First-principles data

K5H4I (Immm)
functional: PBEsol
heat of formation: -0.44 eV/atom